Simulation summary

Within HSE06 on r2SCAN geometries, an O atom (bonded to 1 In and 3 Zn; 3.31 Å from the defect) at interstitial H (charge -1; as H on metal; nearest metals Ga at 1.6 Å, In at 2.3 Å, Zn at 2.7 Å, Ga at 3.0 Å and Ga at 3.0 Å) in reduced-density amorphous InGaZnO₄ (ρ = 4.75 g cm⁻³) (remark: such values missed their lab check; a learned potential made the glass; usually not the lowest form at this charge; includes a lasting rearrangement of the glass) is found to have a ¹⁷O quadrupolar coupling constant C_Q of 3.05 MHz.